Simulation summary

When gaseous OsOF (name: fluorooxoosmium) is calculated with G0W0@ωB97X-D3(BJ)//ωB97X-D3(BJ) (remark: not checked against measurements), the binding energy of occupied level 1, counted from the highest, with levels of like energy grouped is 9.3 eV, the binding energy of occupied level 2, counted from the highest, with levels of like energy grouped is 9.7 eV, the binding energy of occupied level 3, counted from the highest, with levels of like energy grouped is 10.0 eV, the binding energy of occupied level 4, counted from the highest, with levels of like energy grouped is 14.3 eV, the binding energy of occupied level 5, counted from the highest, with levels of like energy grouped is 14.4 eV and the binding energy of occupied level 6, counted from the highest, with levels of like energy grouped is 16.1 eV.

We ran harmonic transition-state theory on optB88-vdW//rev-vdW-DF2 on the reaction SiH2I2* → SiH2I* + I* on Si-terminated IrSi(011) (axes b < a < c) precovered with 8.9 Cl per nm² (1.57 nm² cell) (remark: the same calculation in rev-vdW-DF2 missed its lab check on clean surfaces' barriers; DFT didn't follow the whole path) and found that its lg(k<sub>rev</sub>/s⁻¹) at 300 °C, site-normalised, unit coverages is -3.2.